Computed values

hybrid DFT (HSE06) run on beta-silicon nitride (space group P63/m), interstitial oxygen atom next to an interstitial oxygen atom (O_{i}–O_{i}), lowest formation energy configuration for each q (remark: not checked against measurements) finished: minimum principal component of the elastic dipole tensor for q = 0 (positive = expansive) = 12.6 eV, intermediate eigenvalue of the elastic dipole tensor in charge state 0 (positive for lattice expansion) = 21.4 eV, largest principal value of the elastic dipole tensor in charge state 0 (positive for lattice expansion) = 27.6 eV
DD-r2SCAN run on wurtzite aluminum nitride (space group P63mc), substitutional chlorine on the nitrogen site (ClN), lowest formation energy configuration for each q (remark: not checked against measurements) finished: lowest of the three principal elastic dipole components, charge +1, Fermi level pinned to the VBM (positive = lattice dilation) = 14.1 eV, middle principal elastic dipole moment at charge +1, Fermi level at VBM (sign convention: positive expands the crystal) = 16.3 eV, largest principal elastic dipole component, q = +1, Fermi level referenced to and set at the VBM (positive sign for lattice dilation) = 24.9 eV
RPBE run on rock-salt ZrN (space group Fm-3m), P on N's site next to a vacancy of N, in the lowest form on its migration path (remark: not checked against measurements) finished: algebraically smallest eigenvalue of Pij, the elastic dipole tensor (positive if the crystal expands) = 16.6 eV, median of the three elastic dipole tensor eigenvalues (positive when the crystal tends to expand) = 19.5 eV, largest principal value of the elastic dipole tensor (positive for lattice expansion) = 19.5 eV
DFT (r2SCAN) run on 4H-SiC (space group P63mc), interstitial W, in its lowest form at each charge (remark: not checked against measurements) finished: lowest of the three principal elastic dipole components, charge +2, Fermi level pinned to the VBM (positive = lattice dilation) = 18.5 eV, middle principal elastic dipole moment at charge +2, Fermi level at VBM (sign convention: positive expands the crystal) = 25.4 eV, largest principal elastic dipole component, q = +2, Fermi level referenced to and set at the VBM (positive sign for lattice dilation) = 25.4 eV
DD-r2SCAN run on wurtzite ZnO (space group P63mc), N on O's site next to interstitial H, in its lowest form at each charge (remark: not checked against measurements) finished: lowest of the three principal elastic dipole components, charge +1, Fermi level pinned to the VBM (positive = lattice dilation) = 7.4 eV, middle principal elastic dipole moment at charge +1, Fermi level at VBM (sign convention: positive expands the crystal) = 8.7 eV, largest principal elastic dipole component, q = +1, Fermi level referenced to and set at the VBM (positive sign for lattice dilation) = 10.4 eV
DD-r2SCAN run on monoclinic HfO2 (space group P21/c), interstitial N next to interstitial N, in its lowest form at each charge (remark: not checked against measurements) finished: lowest of the three principal elastic dipole components, charge +4, Fermi level pinned to the VBM (positive = lattice dilation) = 9.7 eV, middle principal elastic dipole moment at charge +4, Fermi level at VBM (sign convention: positive expands the crystal) = 14.0 eV, largest principal elastic dipole component, q = +4, Fermi level referenced to and set at the VBM (positive sign for lattice dilation) = 25.6 eV
DD-r2SCAN run on baddeleyite (zirconium dioxide), interstitial carbon atom (C_{i}), lowest formation energy configuration for each q (remark: not checked against measurements) finished: lowest of the three principal elastic dipole components, charge +2, Fermi level pinned to the VBM (positive = lattice dilation) = 3.2 eV, middle principal elastic dipole moment at charge +2, Fermi level at VBM (sign convention: positive expands the crystal) = 7.3 eV, largest principal elastic dipole component, q = +2, Fermi level referenced to and set at the VBM (positive sign for lattice dilation) = 12.5 eV
DFT (r2SCAN) run on α-aluminum oxide, interstitial silicon atom (Si_{i}), at the global minimum of its migration energy profile (remark: depends on the cell's size; a rival form or path lies close; not checked against measurements) finished: lowest of the three principal elastic dipole components, charge +4, Fermi level pinned to the VBM (positive = lattice dilation) = 6.7 eV, middle principal elastic dipole moment at charge +4, Fermi level at VBM (sign convention: positive expands the crystal) = 6.7 eV, largest principal elastic dipole component, q = +4, Fermi level referenced to and set at the VBM (positive sign for lattice dilation) = 59.1 eV
DFT (PBEsol) run on IGZO (InGaZnO4) (space group P2/m), interstitial arsenic atom (As_{i}), no cation disorder, lowest-energy geometry found on the diffusion pathway (remark: a rival form or path lies close; not checked against measurements) finished: lowest of the three principal elastic dipole components, charge +3, Fermi level pinned to the VBM (positive = lattice dilation) = 15.6 eV, middle principal elastic dipole moment at charge +3, Fermi level at VBM (sign convention: positive expands the crystal) = 23.9 eV, largest principal elastic dipole component, q = +3, Fermi level referenced to and set at the VBM (positive sign for lattice dilation) = 47.8 eV
hybrid DFT (HSE06) run on wurtzite GaN (space group P63mc), Pd on Ga's site, in its lowest form at each charge (remark: not checked against measurements) finished: lowest of the three principal elastic dipole components, charge +1, Fermi level pinned to the VBM (positive = lattice dilation) = -0.3 eV, middle principal elastic dipole moment at charge +1, Fermi level at VBM (sign convention: positive expands the crystal) = 9.0 eV, largest principal elastic dipole component, q = +1, Fermi level referenced to and set at the VBM (positive sign for lattice dilation) = 9.0 eV
DD-r2SCAN run on silicon-I, aluminum at a substitutional site next to an interstitial fluorine atom (Al_{Si}–F_{i}), lowest formation energy configuration for each q finished: minimum principal component of the elastic dipole tensor for q = 0 (positive = expansive) = 7.6 eV, intermediate eigenvalue of the elastic dipole tensor in charge state 0 (positive for lattice expansion) = 7.6 eV, largest principal value of the elastic dipole tensor in charge state 0 (positive for lattice expansion) = 16.9 eV
DFT (PBEsol) run on c-indium(III) oxide, interstitial iron atom (Fe_{i}), at the global minimum of its migration energy profile (remark: a rival form or path lies close; the supercell may bias an open shell's anisotropy; not checked against measurements) finished: lowest of the three principal elastic dipole components, charge +2, Fermi level pinned to the VBM (positive = lattice dilation) = 9.8 eV, middle principal elastic dipole moment at charge +2, Fermi level at VBM (sign convention: positive expands the crystal) = 9.8 eV, largest principal elastic dipole component, q = +2, Fermi level referenced to and set at the VBM (positive sign for lattice dilation) = 16.4 eV